Simulation summary

NdOCl(001)/InP(110) junction
functional: r2SCAN+rVV10
separation work: 0.445 J/m²
shortest interfacial contact distance: 2.75 Å
interfacial dipole energy: -0.0152 eV

ML MoTe2 contacted by W(100)
functional: r2SCAN+rVV10
remark: the sheet didn't stay whole
ideal work of separation (unrelaxed): 2.21 J/m²
monolayer–substrate separation: 2.40 Å
work function Φ of the contact: 4.21 eV
vacuum-level shift ΔE_vac upon sheet adsorption: 0.0886 eV